Calculated properties

* Si$_{0.5}$Ge$_{0.5}$(100) whose mixed Si-Ge dimers bear OH on Si and H on Ge, on alternating sides of the row, reaction Ge-H* + RuO4 → Ge-(RuO4·H)*, 1.22 nm² supercell: optB88-vdW//r2SCAN+rVV10 (remark: r2SCAN+rVV10 missed its lab check on barriers; a lower, reacted state exists; an electron probably moves on adsorption; its electronic state is in doubt; one random arrangement of the alloy) ΔE‡ (from the adsorbed state) 0.11 eV
* pristine TiN(100), reaction RuCpEt(CO)2 → Ru(C5H5)Et(CO)* + CO* (RuCpEt(CO)2 = dicarbonyl(cyclopentadienyl)(ethyl)ruthenium) at a full inhibitor layer of acetylacetone (enol) (bound by Hacac → C5H7O2* + ½ H2; 3.4 per nm²), 1.78 nm² supercell: r2SCAN+rVV10 (remark: not checked against measurements; from a constrained structure, not a true saddle; its electronic state is in doubt) ΔE‡ (from the adsorbed state) 4.04 eV